| Compound | Space group | Method | DOS within ~0.4 eV of E_F [states/eV per atom] | Polycrystalline shear modulus in the Voigt-Reuss-Hill approximation [GPa] | Modulus of elasticity (Hill average) [GPa] | Poisson's ratio from the Hill-averaged bulk and shear moduli | Polycrystalline longitudinal elastic wave velocity v_l [km s⁻¹] | Polycrystalline transverse sound velocity [km s⁻¹] |
|---|---|---|---|---|---|---|---|---|
| InPd8Sn2 | Immm | GGA-PBEsol | 0.347 | 48.36 | 131.6 | 0.361 | 4.486 | 2.093 |